YLaAl2O6 in R-3, #148; PBEsol; mh* (harmonic average over directions) 1.497 m_e; Hill-averaged shear modulus GH 67.41 GPa; aggregate Young's modulus Y (VRH) 174.9 GPa; C11 272.5 GPa; C12 101.8 GPa